We ran LAK on r2SCAN geometries on an O atom (bonded to 1 In, 1 Ga and 1 Zn; 3.47 Å from the defect) at interstitial H (charge -1; as a hydroxyl; nearest metals Ga at 2.4 Å, Ga at 2.5 Å, Zn at 2.5 Å, Ga at 2.6 Å and In at 2.7 Å) in a-InGaZnO4 model prepared by cooling at 3 K/ps (remark: such values missed their lab check; a learned potential made the glass; metals trap two of the electrons, and in HSE06 such forms are almost never as stable as charge +1; includes a lasting rearrangement of the glass) and found that its electric quadrupole coupling constant C_Q of the O-17 nucleus is -4.38 MHz. We ran RPBE on r2SCAN geometries on the recoil ejection of F from the surface of Si0.5Ge0.5(100)-(2×1), with one H on each dimer atom, then modified (H replaced by F: 0.8 per nm²) (kick along the outward normal to the F atom, which has 1 F-Si bond to the surface and lies 0.06 Å below the highest atom, 1.22 nm² cell at 0 K) (remark: not checked against measurements) and found that its rigid dissociation energy for loss of neutral F (no atoms relaxed) is 5.59 eV. When the gas-phase dissociative electron attachment e⁻ + PtMe2 → PtMe + CH3⁻ is calculated with PBE0-D3(BJ)//ωB97X-D3(BJ) (remark: not checked against measurements; includes a large, rough spin-orbit shift), the 0 K thermochemical limit for the reaction is 2.74 eV. We ran DD-RSH-CAM on Sr at the Al position in AlN (remark: a lower state may be missing; this method missed its lab check) and found that its (+2/+1) defect level above the top of the valence band is 0.77 eV, its (+2/+1) defect level below the bottom of the conduction band is 5.62 eV, its (+1/0) defect level above the top of the valence band is 1.37 eV, its (+1/0) defect level below the bottom of the conduction band is 5.03 eV, its (0/−1) defect level above the top of the valence band is 1.98 eV and its (0/−1) defect level below the bottom of the conduction band is 4.41 eV.